Simulation summary

C3 Nb5 W1 (P3m1)
functional: PBEsol
intrinsic resistivity at 300 K: 24.0 μΩ-cm

Au2 P2 S1 Se3 (P1)
functional: BEEF-vdW
formation energy: -0.03 eV per atom

Al1 Cu1 Pt2 (P4/mmm)
functional: AM05
formation energy: -0.71 eV per atom

Ac₂O₃ (actinium(III) oxide) (P3̄m1), under 8 GPa pressure
functional: r²SCAN
remark: without LO-TO splitting
ω_max(Γ): 441 cm-1

Be2 Ge2 P3 Sb1 (C2)
functional: HSE06
calculated energy band gap: 1.05 eV

As1 B4 P2 Sb1 (Amm2), under 10 GPa pressure
functional: SCAN+rVV10
volume per atom: 12.8 Å³/atom

Hg1 Mg1 Se4 Zn2 (P4̄m2)
functional: PBEsol
calculated direct band gap: 0.681 eV

Ag2Cu2TiS4 (I-42m)
functional: HSE06
remark: without LO-TO splitting
ω_max(Γ): 427 cm-1

CdMg2S2Se (R3m), at 2 GPa
functional: PET-OMat-S+D3(BJ) (machine-learned potential)
remark: without LO-TO splitting
ω_max(Γ): 360 cm-1

B4 Ta1 Zr1 (P6/mmm)
functional: HSE06
remark: doubtful: it includes the strain energy of another functional's geometry
formation energy: -0.93 eV per atom

Cd1 Mg2 O8 Pt2 Zn1 (Imm2), +1% axial strain in the [010] direction
functional: MACE-MPA-0+D3(BJ) (machine-learned potential)
volume per atom: 11.8 Å³/atom

Fe1 Ni4 (Immm), -1.5% (100) biaxial strain
functional: HSE06
D(E) averaged from about 0.2 eV below to about 0.2 eV above E_F: 0.291 states/eV per atom
spin polarization ratio near the Fermi energy: -28.07 %
largest single-site spin moment (m_max): 3.373 Bohr magnetons
E(ε) − E(0): 0.895 meV/atom
⟨σ_∥⟩ (tension positive): -4.041 GPa